{"compound": "monoclinic ordered Au2PbAsP0.5Sb0.5", "space_group": "#8", "method": "TPSS", "calculated E_g [eV]": 0.00}
{"compound": "3R-NbS2", "space_group": "#160", "system": "two-dimensional crystal, 1 layer", "method": "rev-vdW-DF2", "remark": "doubtful: it includes the strain energy of another functional's geometry", "E_f [eV per atom]": -1.11}
{"compound": "(001)-oriented orthorhombic GaAu surface", "space_group": "#62", "system": "6.5 Å film", "method": "optB88-vdW", "work function [eV]": 4.20}
{"compound": "(010)-oriented h-Al2Ti surface", "system": "12.1 Å film", "method": "DFT (r2SCAN)", "DOS within ~0.2 eV of E_F [states/eV per atom]": 0.444}
{"compound": "MoPt", "space_group": "Pmma", "system": "(100) surface, 9.0 Å film", "method": "DFT-PBEsol", "DOS within ~0.2 eV of E_F [states/eV per atom]": 0.976}
{"compound": "4H-ZnS", "method": "DFT-PBEsol", "lattice constant a [Å]": 3.785, "unit cell dimension c [Å]": 12.39, "density ρ [g/cm³]": 4.210, "avg. NN distance r_NN [Å]": 2.319, "min. internuclear distance [Å]": 2.318, "measured": "a = 3.814, c = 12.46 Å (4H); ZnS (phase not stated): density 4100 kg/m³ (Ag-activated scintillator)"}
{"compound": "trigonal WSiC2", "space_group": "#156", "system": "neutral point defect V_W (site 1 of 2), under -0.5% of biaxial strain in the (0001) plane (on the ordered crystal's own axes), 32-atom cell", "method": "DFT-PBEsol", "DOS within ~0.4 eV of E_F [states/eV per atom]": 0.358}
{"compound": "Pt2AgCu3", "space_group": "Amm2", "system": "(010) surface, 3.7 Å film", "method": "DFT-PBEsol", "avg. NN distance r_NN [Å]": 2.517, "film thickness t from the outermost nuclear positions [Å]": 2.775, "min. internuclear distance [Å]": 2.484}